Computed values

* L12 Al3Sc Σ5 (310)[001] STGB containing Sc substituted for Al, 0.95 solute atoms per nm²: r2SCAN shortest Sc-Al contact 2.72 angstrom, minimum Sc-Sc internuclear distance 3.14 angstrom, change in grain boundary normal expansion with respect to the clean boundary 0.05 angstrom